* intermetallic Ni7Au2 in P-31m: DFT (r2SCAN) E_form 0.15 eV/atom